{"formula": "cubic MnPd2Pb", "sg": "No. 225", "case": "+1.2% (001) biaxial strain", "xc": "HSE06", "volume per atom [Å^3/atom]": 17.6}
{"formula": "rhombohedral ordered CdS0.2Te0.8", "sg": "No. 160", "case": "uniaxially strained by +1.6% along [1-100]", "xc": "HSE06", "calculated minimum direct band gap [eV]": 1.105, "strain-induced change in total energy [meV atom⁻¹]": 1.124, "axial stress under uniaxial loading (tensile positive) [GPa]": 0.682}
{"formula": "monoclinic In2SnBi2", "sg": "No. 12", "case": "+1% (100) biaxial strain", "xc": "MS-B86bl", "calculated band gap [eV]": 0.00}
{"formula": "tetragonal TiTaCu", "sg": "No. 129", "case": "P = 3 GPa", "xc": "r2SCAN", "ΔV/V0 [%]": -1.817}
{"formula": "orthorhombic V6MoRh", "sg": "No. 65", "xc": "PBEsol", "density of states within about 0.2 eV of the Fermi energy [states/eV per atom]": 0.811, "Hill-averaged shear modulus GH [GPa]": 79.58, "polycrystalline Young's modulus (Hill) [GPa]": 213.8, "VRH Poisson's ratio": 0.343, "aggregate compressional wave velocity VP [km/s]": 6.484, "transverse sound velocity vt of the polycrystalline aggregate [km/s]": 3.167}
{"formula": "tetragonal ScRh2PtB", "sg": "No. 123", "xc": "PET-OMat-S (machine-learned potential)", "remark": "without LO-TO splitting", "highest optical phonon frequency at Γ [cm-1]": 611}
{"formula": "Al3PSb2", "sg": "I-4m2", "case": "-1% biaxial strain in the (110) plane", "xc": "r2SCAN", "calculated band gap [eV]": 1.15}
{"formula": "rhombohedral Ba2OsBiO6", "sg": "No. 148", "case": "P = 3 GPa", "xc": "r2SCAN+rVV10", "remark": "not the ground state", "maximum site-projected spin moment [μB]": 1.609}